First-principles data

formula  space group  case  functional  EA [eV]
rhombohedral Sb2Te3  R-3m, no. 166  isolated sheet, 2-layer  PBE+D3(BJ)  4.3